Relaxed structures from a DFT study of Zr on Al's site near the interface of amorphous ZrO2 on amorphous Al2O3

They can include metastable forms and reference structures, such as a clean host or a free molecule. Learned potentials proposed many of the starting structures, and made any amorphous part.

A periodic cell (Al51O158Zr41, charge +1), relaxed in r2SCAN:
250
Lattice="11 0 0 0 11 0 0 0 23.5601" pbc="T T T"
Al 3.268 7.123 0.128
O 0.695 4.494 0.153
Zr 0.017 6.545 0.171
Zr 4.635 2.208 0.423
Zr 1.103 9.452 0.367
O 9.598 3.081 0.514
O 7.046 7.24 0.5
O 2.31 0.129 0.587
O 3.723 5.405 0.595
Zr 8.131 1.762 0.807
O 10.073 8.279 1.047
Zr 8.013 8.896 1.058
Zr 4.466 9.961 1.089
O 1.644 7.559 1.3
O 8.585 10.911 1.421
O 4.36 7.764 1.467
O 7.441 4.994 1.581
O 0.834 1.924 1.675
O 6.301 9.794 1.787
Zr 5.368 5.773 1.875
O 4.337 1.034 2.006
O 5.005 3.639 1.998
O 10.205 5.854 2.123
Zr 10.992 3.79 2.151
O 0.732 9.842 2.375
O 6.965 1.601 2.59
Zr 2.069 0.585 2.773
O 3.323 9.849 2.798
Zr 10.653 8.095 3.041
O 1.621 4.314 3.053
O 8.492 8.947 3.12
Zr 3.006 7.912 3.325
Zr 8.316 5.374 3.366
O 3.966 6.128 3.408
O 6.665 6.729 3.363
Zr 7.447 10.778 3.45
Zr 5.183 2.355 3.576
O 9.495 3.616 3.572
O 1.259 7.118 3.911
O 3.286 1.59 4.12
O 9.084 0.772 4.187
O 6.954 3.955 4.19
O 9.392 6.997 4.394
O 0.981 0.776 4.484
O 6.021 9.588 4.462
Zr 2.671 4.956 4.586
O 4.408 3.865 4.696
Zr 7.449 7.97 4.876
O 10.893 9.02 4.949
Zr 8.358 2.536 5.012
O 6.488 1.48 5.169
O 3.439 8.294 5.345
Zr 10.414 10.884 5.52
O 8.449 9.738 5.635
O 1.792 3.425 5.681
O 7.502 6.028 5.702
Zr 5.846 4.735 5.939
Zr 2.352 1.458 5.985
O 1.575 5.952 6.089
Zr 10.872 7.21 6.053
Zr 4.807 9.541 6.166
O 4.171 0.503 6.322
O 10.025 2.033 6.268
O 10.162 5.232 6.274
O 4.155 5.87 6.376
O 7.635 3.508 6.698
O 6.505 8.381 6.685
O 1.334 10.927 6.811
O 4.832 3.321 7.206
Zr 0.703 4.214 7.213
Zr 5.817 1.534 7.43
Zr 2.925 7.033 7.416
O 1.11 8.182 7.385
Zr 8.462 5.331 7.514
O 9.365 7.42 7.629
Zr 7.842 9.767 7.582
O 9.961 10.518 7.578
O 7.827 0.882 7.657
O 5.84 10.467 7.907
O 1.478 2.413 7.981
O 6.396 5.379 7.956
O 3.736 8.838 8.01
Zr 9.608 1.678 8.259
O 9.937 3.836 8.395
O 1.452 5.678 8.487
Zr 0.767 9.916 8.471
O 3.968 1.158 8.929
Zr 5.078 4.327 9.009
O 6.168 2.561 9.248
O 4.025 6.207 9.39
O 8.549 5.716 9.533
O 8.483 9.447 9.513
Zr 4.312 10.217 9.513
O 0.03 0.798 9.573
Zr 2.2 1.826 9.817
O 3.182 3.719 9.764
O 2.193 10.541 9.844
Zr 9.466 7.543 9.939
O 5.816 8.629 10.041
O 8.899 2.234 10.077
O 0.228 8.66 10.062
Zr 2.135 5.399 10.35
O 0.673 3.901 10.563
Zr 9.48 4.153 10.56
O 5.858 0.109 10.653
O 2.48 7.306 10.981
Zr 4.59 7.49 11.003
Zr 5.561 2.03 11.146
O 5.521 4.189 11.117
O 10.475 6.246 11.222
Zr 7.316 9.791 11.177
O 3.758 9.332 11.394
Zr 10.203 0.941 11.496
O 8.298 7.941 11.539
O 3.651 1.722 11.551
Zr 1.607 9.029 11.707
O 1.243 1.624 11.886
O 8.257 0.41 11.988
O 8.206 4.678 12.127
O 9.994 2.83 12.198
O 6.03 6.66 12.223
Al 6.487 4.941 12.339
O 10.932 10.143 12.296
O 2.16 5.263 12.492
Zr 0.786 3.681 12.608
Al 2.691 1.312 13.021
O 6.452 2.118 12.961
Al 10.422 6.637 12.997
Al 7.368 7.538 13.108
O 6.793 9.246 13.104
O 0.953 7.551 13.226
O 2.085 10.485 13.391
Al 8.121 1.359 13.584
O 10.454 4.968 13.605
O 2.219 2.96 13.843
Al 2.47 6.516 13.818
O 4.154 0.678 13.938
O 9.893 0.809 13.851
O 8.866 6.96 13.889
O 3.432 8.108 14.012
Al 8.593 4.537 14.052
O 6.729 4.712 14.067
Al 0.303 10.667 14.1
Al 5.603 1.507 14.443
Al 3.522 9.986 14.439
O 8.704 2.814 14.504
O 4.327 5.79 14.489
O 7.013 0.441 14.732
O 6.597 7.435 14.876
Al 6.766 9.649 14.859
Al 4.781 7.472 15.084
O 0.899 1.128 15.184
Al 10.266 2.066 15.193
Al 5.433 4.639 15.245
Al 1.747 3.906 15.324
O 1.962 5.688 15.355
O 5.056 9.457 15.386
O 10.787 9.614 15.41
O 5.264 2.869 15.5
O 0.025 3.653 15.69
Al 8.303 7.245 15.815
O 8.198 9.148 15.775
O 8.546 5.184 15.872
O 2.924 10.577 16.01
Al 2.203 1.151 16.376
O 2.674 2.98 16.402
O 10.061 7.045 16.37
O 9.599 1.136 16.516
Al 10.316 5.176 16.612
Al 9.278 10.344 16.554
Al 0.084 8.433 16.702
O 4.25 7.239 16.787
O 5.841 4.893 17.019
Al 2.348 6.225 17.096
Al 4.321 10.219 17.149
O 5.17 0.738 17.194
Al 5.486 2.405 17.259
Al 7.663 4.702 17.422
O 1.651 7.889 17.37
O 7.234 2.842 17.476
O 7.42 7.032 17.534
O 0.774 5.458 17.591
Al 8.443 1.605 17.726
O 10.336 9.665 17.831
O 7.956 10.922 17.792
Al 5.662 7.515 17.857
O 2.408 1.392 18.082
O 9.58 4.371 18.093
O 5.586 9.265 18.069
Al 2.608 3.234 18.167
O 3.221 5.098 18.197
O 3.049 9.996 18.481
O 4.464 3.072 18.636
Al 4.966 4.92 18.665
Al 2.141 8.607 18.913
Al 6.896 10.12 18.892
O 1.135 3.474 19.186
Al 0.126 4.993 19.238
O 7.561 5.048 19.201
O 9.08 2.005 19.291
O 5.38 6.572 19.312
Al 7.99 6.876 19.394
Al 10.675 10.322 19.444
Al 2.67 0.402 19.568
Al 8.767 3.786 19.732
O 9.721 6.782 19.653
O 7.655 8.737 19.671
O 0.665 8.92 19.843
O 0.843 0.538 19.893
O 6.651 0.35 20.239
O 1.097 6.164 20.225
O 3.037 7.851 20.198
Al 0.974 2.244 20.439
O 2.744 1.973 20.506
O 5.315 4.42 20.48
Al 10.981 7.49 20.605
O 9.393 10.73 20.558
Al 8.209 1.231 20.688
Al 3.975 3.182 20.651
O 10.191 4.182 20.736
O 3.719 10.576 20.855
O 7.78 2.991 21.02
Al 2.673 6.256 21.037
Al 5.708 6.062 21.183
O 7.289 6.875 21.187
O 2.969 4.485 21.404
Al 7.257 8.613 21.395
Al 3.965 8.802 21.419
Al 5.278 0.21 21.472
O 5.06 2.182 21.641
O 5.673 9.302 21.679
Al 6.368 3.437 21.867
O 4.322 6.921 21.962
O 0.425 2.396 22.131
O 0.044 8.041 22.306
Al 9.493 10.597 22.313
O 8.417 0.976 22.473
Al 10.31 3.838 22.544
O 6.339 5.041 22.62
O 8.382 9.252 22.595
O 1.942 6.335 22.697
O 9.393 5.493 22.946
O 3.108 8.897 23.076
O 0.026 10.94 23.074
Al 2.471 4.526 23.163
O 5.122 0.296 23.255
Al 1.248 1.515 23.509
O 6.578 2.688 23.526
O 2.747 2.752 23.479
Al 7.718 5.711 23.491

A periodic cell (Al51O158Zr41, charge +1), relaxed in r2SCAN:
250
Lattice="11 0 0 0 11 0 0 0 23.5601" pbc="T T T"
O 0.653 4.521 0.144
Al 3.227 7.15 0.101
Zr 10.969 6.57 0.173
Zr 1.059 9.482 0.347
Zr 4.586 2.276 0.43
O 9.551 3.121 0.543
O 2.278 0.158 0.558
O 3.691 5.426 0.556
O 6.988 7.224 0.559
Zr 8.087 1.785 0.802
O 10.015 8.299 1.028
Zr 7.958 8.915 1.034
Zr 4.433 10.001 1.057
O 1.601 7.583 1.296
O 4.318 7.79 1.431
O 8.557 10.92 1.381
O 7.412 4.976 1.597
O 0.804 1.94 1.652
Zr 5.358 5.804 1.85
O 6.258 9.823 1.771
O 4.287 1.069 1.985
O 4.98 3.664 2.006
Zr 10.978 3.799 2.144
O 10.184 5.859 2.103
O 0.699 9.876 2.344
O 6.93 1.588 2.555
Zr 2.058 0.605 2.747
O 3.295 9.86 2.769
O 1.642 4.301 2.997
Zr 10.628 8.12 3.005
O 8.454 8.938 3.094
Zr 2.979 7.918 3.276
Zr 8.304 5.35 3.39
O 3.948 6.145 3.373
O 6.621 6.701 3.375
Zr 7.439 10.785 3.459
Zr 5.2 2.342 3.572
O 9.51 3.623 3.586
O 1.238 7.151 3.872
O 9.111 0.757 4.119
O 3.332 1.53 4.134
O 6.958 3.89 4.181
O 0.97 0.802 4.432
O 9.412 6.992 4.359
O 6.014 9.564 4.443
Zr 2.706 4.903 4.531
O 4.426 3.838 4.69
Zr 7.461 7.946 4.839
O 10.883 9.005 4.906
Zr 8.397 2.495 5
O 6.547 1.394 5.129
O 3.438 8.312 5.341
Zr 10.428 10.863 5.487
O 7.622 5.953 5.599
O 8.45 9.741 5.594
O 1.81 3.404 5.653
Zr 5.898 4.736 5.908
Zr 2.352 1.414 5.956
O 1.614 5.941 5.977
Zr 10.907 7.168 5.975
Zr 4.865 9.562 6.162
O 10.046 1.937 6.254
O 10.276 5.166 6.268
O 4.218 5.868 6.316
O 4.179 0.5 6.436
O 6.553 8.329 6.643
O 7.77 3.469 6.69
O 1.318 10.852 6.704
O 5.058 3.334 7.19
Zr 0.834 4.203 7.242
Zr 2.957 7.129 7.179
O 1.119 8.174 7.307
Zr 5.903 1.528 7.499
Zr 8.569 5.273 7.476
O 9.452 7.325 7.605
Zr 7.906 9.701 7.553
O 9.987 10.454 7.554
O 7.881 0.82 7.706
O 6.523 5.47 7.829
O 1.616 2.301 7.874
O 5.927 10.386 7.904
O 3.858 8.772 7.971
Zr 9.664 1.621 8.253
O 10.066 3.774 8.415
O 1.694 5.704 8.383
Zr 0.829 9.905 8.432
Zr 5.364 4.397 9.049
O 4.367 1.185 9.112
O 6.451 2.617 9.233
O 3.49 3.691 9.404
O 0.048 0.684 9.537
O 8.605 5.639 9.531
O 8.518 9.219 9.467
Zr 4.437 10.123 9.517
O 2.378 10.684 9.494
Zr 2.387 1.858 9.715
O 4.399 6.116 9.777
Zr 9.614 7.43 9.908
O 9.011 2.14 10.123
O 0.31 8.616 10.076
Zr 2.488 5.35 10.194
O 1.169 3.648 10.299
O 5.827 8.573 10.274
Zr 9.482 4.075 10.597
O 5.995 0 10.734
O 2.519 7.315 10.805
Zr 5.617 1.95 10.989
O 5.603 4.054 11.129
O 10.635 5.867 11.21
Zr 7.45 9.654 11.168
Zr 4.565 7.513 11.352
O 3.653 9.44 11.377
Zr 10.323 0.905 11.471
O 3.683 1.949 11.527
O 8.589 7.804 11.576
O 1.388 1.397 11.787
Zr 1.638 8.882 11.813
O 8.389 0.304 11.959
O 10.306 2.868 12.119
O 8.215 4.452 12.174
Zr 1.204 3.531 12.325
O 2.611 5.137 12.283
O 6.214 6.521 12.266
Al 6.492 4.782 12.378
O 0.041 10.098 12.352
Al 2.801 1.24 12.93
O 6.555 2.064 12.864
Al 10.69 6.266 12.966
Al 7.623 7.312 13.072
O 7.088 9.052 13.089
O 1.081 7.377 13.155
Al 8.181 1.311 13.495
O 3.73 7.705 13.461
O 2.178 10.42 13.569
O 4.326 0.689 13.734
O 0.367 4.783 13.676
Al 2.666 6.256 13.717
O 9.04 6.32 13.743
O 9.953 0.83 13.819
O 2.253 2.776 13.856
O 6.617 4.485 14.126
Al 0.336 10.662 14.143
Al 8.405 4.522 14.179
Al 5.718 1.54 14.335
O 8.723 2.802 14.431
O 4.345 5.589 14.518
Al 3.71 10.202 14.479
O 7.048 0.391 14.677
Al 6.828 9.6 14.739
O 6.761 7.231 14.83
Al 4.894 7.332 14.895
O 5.099 9.256 14.999
Al 1.45 4.044 15.139
Al 10.245 2.071 15.185
O 0.854 1.09 15.291
Al 5.35 4.447 15.343
O 1.995 5.764 15.328
O 10.735 9.577 15.39
O 5.24 2.64 15.652
O 10.835 3.667 15.82
O 8.135 9.115 15.825
O 8.428 5.146 15.989
Al 8.163 7.242 16.03
O 3.29 10.949 16.027
Al 2.212 1.374 16.333
O 2.454 3.189 16.331
O 9.934 7.045 16.402
O 9.532 1.137 16.487
O 4.232 7.212 16.605
Al 9.203 10.353 16.576
Al 10.218 5.18 16.696
Al 0.003 8.423 16.699
Al 2.327 6.277 17.022
O 5.767 4.806 17.074
O 1.6 7.934 17.35
Al 5.506 2.377 17.462
Al 7.565 4.686 17.515
Al 4.157 10.476 17.494
O 7.24 2.847 17.572
O 0.724 5.531 17.57
O 7.257 7.071 17.582
Al 8.477 1.624 17.773
Al 5.494 7.559 17.815
O 10.281 9.667 17.822
O 7.935 10.958 17.816
O 5.351 0.701 17.883
O 2.534 1.512 18.046
O 5.376 9.289 17.987
Al 2.547 3.388 18.096
O 9.555 4.445 18.209
O 3.163 5.195 18.195
O 2.765 10.092 18.494
O 4.377 3.156 18.676
Al 4.883 4.974 18.707
Al 6.64 10.328 18.797
Al 1.987 8.627 18.936
O 1.112 3.53 19.158
Al 0.116 5.024 19.225
O 9.092 2.049 19.339
O 7.494 5.107 19.255
O 5.272 6.63 19.288
Al 7.824 6.997 19.419
Al 10.581 10.377 19.425
Al 2.531 0.519 19.595
O 7.389 8.874 19.59
O 9.546 6.969 19.689
O 0.716 0.666 19.774
Al 8.736 3.852 19.79
O 0.564 8.997 19.889
O 0.986 6.265 20.202
O 2.962 7.915 20.178
O 6.606 0.409 20.316
Al 0.841 2.342 20.439
O 5.227 4.488 20.509
O 2.608 2.022 20.579
Al 10.845 7.567 20.629
O 9.324 10.743 20.567
Al 8.17 1.263 20.709
Al 3.863 3.229 20.658
O 10.198 4.207 20.758
O 3.662 10.643 20.789
O 7.723 3.035 21.02
Al 2.577 6.32 21.021
Al 5.636 6.125 21.212
O 7.16 7.012 21.173
Al 7.138 8.763 21.33
O 2.857 4.547 21.366
Al 3.879 8.868 21.409
Al 5.197 0.291 21.48
O 4.976 2.248 21.63
O 5.557 9.38 21.74
Al 6.302 3.486 21.857
O 4.235 6.972 21.947
O 0.343 2.415 22.147
O 10.986 8.085 22.323
Al 9.441 10.617 22.322
O 8.412 1.031 22.478
Al 10.267 3.864 22.577
O 6.317 5.095 22.611
O 8.288 9.294 22.569
O 1.876 6.376 22.688
O 9.344 5.518 22.934
O 10.996 10.959 23.039
Al 2.416 4.565 23.146
O 3.034 8.934 23.055
O 5.062 0.373 23.252
Al 1.217 1.539 23.488
O 6.536 2.722 23.502
O 2.699 2.795 23.453
Al 7.689 5.713 23.531

A periodic cell (Al51O158Zr41, charge +1), relaxed in r2SCAN:
250
Lattice="11 0 0 0 11 0 0 0 23.5601" pbc="T T T"
O 0.682 4.505 0.13
Zr 10.982 6.558 0.146
Al 3.231 7.147 0.065
Zr 4.587 2.259 0.419
Zr 1.068 9.469 0.377
O 9.598 3.073 0.517
O 3.697 5.417 0.525
O 2.285 0.137 0.6
O 7.035 7.217 0.573
Zr 8.099 1.779 0.813
O 10.05 8.289 1.03
Zr 7.993 8.915 1.034
Zr 4.433 9.99 1.055
O 1.649 7.553 1.242
O 4.332 7.785 1.405
O 8.578 10.92 1.406
O 7.418 4.942 1.593
O 0.837 1.93 1.68
O 6.276 9.826 1.753
Zr 5.338 5.802 1.857
O 4.305 1.068 1.999
O 4.983 3.665 1.996
Zr 10.997 3.797 2.138
O 10.192 5.849 2.095
O 0.732 9.803 2.393
O 6.944 1.579 2.574
Zr 2.092 0.614 2.812
O 3.328 9.86 2.79
Zr 10.61 8.078 3.034
O 1.624 4.276 3.059
O 8.462 8.909 3.108
O 3.918 6.145 3.349
Zr 2.941 7.91 3.259
Zr 8.285 5.313 3.383
O 6.627 6.635 3.42
Zr 7.425 10.755 3.461
Zr 5.184 2.363 3.562
O 9.524 3.582 3.567
O 1.223 7.097 3.833
O 3.279 1.674 4.128
O 9.108 0.688 4.188
O 7.005 3.883 4.242
O 9.385 6.927 4.39
O 1.049 0.716 4.544
O 6.056 9.481 4.462
O 4.488 3.914 4.65
Zr 2.709 4.9 4.564
Zr 7.457 7.912 4.9
Zr 8.434 2.48 5.011
O 10.88 8.944 4.955
O 6.58 1.388 5.12
O 3.374 8.232 5.344
Zr 10.462 10.815 5.53
O 1.952 3.378 5.748
O 8.478 9.637 5.679
O 7.569 5.955 5.761
O 4.305 0.353 6.018
Zr 5.877 4.729 5.984
O 1.551 5.917 6.001
Zr 10.82 7.103 6.034
Zr 2.462 1.361 6.112
Zr 4.828 9.424 6.192
O 10.072 1.924 6.276
O 10.209 5.096 6.34
O 4.209 5.859 6.366
O 7.807 3.386 6.749
O 6.545 8.291 6.715
O 1.373 10.807 6.819
O 4.929 3.233 7.128
Zr 5.837 1.407 7.223
Zr 0.83 4.176 7.24
Zr 2.902 7.103 7.23
O 1.047 8.1 7.363
Zr 8.52 5.205 7.604
Zr 7.863 9.694 7.611
O 9.972 10.468 7.588
O 7.865 0.791 7.668
O 9.418 7.254 7.692
O 1.391 2.3 7.906
O 5.846 10.395 7.887
O 6.474 5.239 8.001
O 3.785 8.739 8.013
Zr 9.627 1.659 8.227
O 3.728 0.959 8.362
O 1.767 5.59 8.445
O 10.112 3.733 8.543
Zr 0.746 9.811 8.46
O 6.198 2.277 9.071
Zr 5.226 4.085 9.102
O 8.527 9.221 9.523
O 10.941 0.757 9.604
Zr 4.381 10.358 9.613
Zr 2.284 1.706 9.685
O 3.343 3.514 9.676
O 8.695 5.55 9.653
O 2.147 10.394 9.776
O 4.419 5.892 9.92
Zr 9.553 7.396 9.977
O 0.25 8.517 10.091
O 8.817 2.25 10.216
O 5.882 8.57 10.245
Zr 2.425 5.289 10.351
O 6.214 0.047 10.476
O 1.028 3.754 10.669
Zr 9.831 4.122 10.74
O 2.569 7.262 10.849
O 3.887 1.018 10.911
Zr 6.885 1.879 10.92
O 5.982 3.809 11.024
Zr 4.657 7.449 11.249
Zr 7.419 9.598 11.215
O 10.637 5.989 11.319
O 3.743 9.333 11.391
Zr 10.366 0.902 11.571
Zr 1.675 8.939 11.641
O 1.529 1.359 11.733
O 8.532 7.813 11.656
O 8.292 0.426 11.969
O 10.469 2.766 12.326
O 8.374 4.396 12.271
Al 6.625 4.722 12.331
O 6.246 6.459 12.266
O 0.013 10.138 12.342
O 2.708 5.112 12.44
Al 3.16 0.817 12.523
Zr 1.535 3.311 12.698
O 6.583 2.073 12.962
Al 10.791 6.28 13.075
O 1.159 7.426 13.126
Al 7.606 7.305 13.156
O 6.999 9.058 13.165
O 4.61 0.162 13.434
O 2.206 10.32 13.407
O 3.122 2.35 13.465
Al 8.136 1.287 13.683
O 0.556 4.801 13.822
O 9.095 6.329 13.825
Al 2.698 6.42 13.759
O 3.776 7.984 13.765
O 9.836 0.699 13.951
O 6.631 4.514 14.108
Al 0.404 10.69 14.1
Al 5.541 1.418 14.228
Al 8.427 4.521 14.232
Al 3.74 9.875 14.31
O 8.698 2.796 14.515
O 4.354 5.704 14.554
O 6.982 0.415 14.789
Al 6.821 9.643 14.834
O 0.941 1.388 14.901
O 6.771 7.252 14.893
Al 4.933 7.358 15.075
Al 10.254 2.132 15.167
Al 5.289 4.414 15.244
O 2.034 6.164 15.381
O 5.149 9.31 15.41
O 10.91 9.657 15.445
O 5.138 2.602 15.561
Al 1.177 4.609 15.605
O 3.317 0.002 15.737
O 8.225 9.15 15.804
Al 2.387 1.556 15.934
O 10.623 3.783 15.866
O 2.401 3.42 16.094
O 8.36 5.219 16.071
Al 8.166 7.304 16.089
O 9.931 7.095 16.491
O 9.694 1.178 16.551
Al 9.278 10.405 16.573
Al 0.049 8.459 16.737
Al 10.069 5.266 16.805
O 4.225 7.246 16.762
O 5.694 4.824 16.995
Al 2.494 6.449 17.072
Al 4.286 10.361 17.141
O 0.817 5.424 17.338
Al 5.494 2.331 17.35
O 7.227 2.854 17.467
Al 7.415 4.678 17.477
O 1.579 7.941 17.47
O 7.24 7.147 17.626
O 5.36 0.657 17.714
O 2.563 1.608 17.717
Al 8.504 1.667 17.733
O 7.963 0.002 17.775
O 10.283 9.668 17.844
Al 2.568 3.418 17.942
Al 5.512 7.61 17.945
O 5.39 9.308 18.107
O 3.165 5.21 18.192
O 9.686 4.532 18.335
O 2.863 10.134 18.254
O 4.41 3.157 18.578
Al 4.878 4.961 18.678
Al 6.664 10.375 18.783
Al 2.071 8.763 18.942
O 1.192 3.515 19.099
Al 0.218 4.974 19.222
O 7.518 5.116 19.192
Al 2.643 0.578 19.3
O 9.049 2.126 19.31
O 5.261 6.593 19.327
Al 7.877 7.053 19.419
Al 10.635 10.425 19.408
O 0.812 0.703 19.593
O 7.451 8.935 19.607
O 9.58 7.057 19.699
Al 8.787 3.914 19.811
O 0.643 9.076 19.916
O 1.046 6.292 20.094
O 3.01 7.946 20.141
O 6.619 0.48 20.275
O 2.716 2.002 20.393
Al 0.952 2.31 20.385
O 5.277 4.458 20.473
Al 3.917 3.229 20.598
Al 10.92 7.607 20.594
O 9.404 10.844 20.562
Al 8.192 1.315 20.705
O 3.694 10.643 20.654
O 10.284 4.221 20.773
Al 2.625 6.329 20.971
O 7.806 3.101 21.084
O 7.17 7.023 21.143
Al 5.654 6.115 21.191
O 2.887 4.531 21.313
Al 7.159 8.776 21.332
Al 5.187 0.309 21.43
Al 3.899 8.907 21.376
O 4.999 2.256 21.617
O 5.579 9.406 21.719
Al 6.33 3.484 21.867
O 4.249 6.965 21.919
O 0.421 2.375 22.096
O 0.014 8.073 22.308
Al 9.46 10.641 22.314
O 8.389 1.022 22.482
Al 10.314 3.829 22.562
O 6.331 5.102 22.601
O 1.886 6.354 22.625
O 8.323 9.303 22.561
O 9.358 5.49 22.937
O 3.049 8.943 23.024
Al 2.437 4.555 23.098
O 0.001 10.96 23.074
O 5.001 0.363 23.215
O 2.711 2.778 23.422
Al 1.228 1.513 23.507
O 6.537 2.71 23.511
Al 7.706 5.694 23.539
